Compound & Symmetry & System & Method & Orientationally averaged κ$_{ph}$ at T = 300 K from the BTE with MLIP force constants [W m-1 K-1] & MLIP-BTE lattice thermal conductivity κ$_{L}$ in the best-conducting direction at 300 K [W m-1 K-1] & Lattice thermal conductivity along the least conductive direction at 300 K (BTE, machine-learned potential) [W m-1 K-1] & Lattice thermal conductivity anisotropy ratio κ$_{max}$/κ$_{min}$ at 300 K (BTE, machine-learned potential) & Orientation-averaged phonon thermal conductivity at 300 K excluding phonon-isotope scattering (BTE with MLIP force constants) [W m-1 K-1] & avg. phonon linewidth/frequency (300 K, BTE, ML potential) [%] \\
\hline
GaBa$_{3}$N$_{3}$ & P6$_{3}$/m, #176 & temperature: 300 & Boltzmann equation in PET-MAD, on a structure that the potential relaxed and DFT didn't & 2.14 & 3.13 & 1.64 & 1.90 & 2.15 & 3.5 \\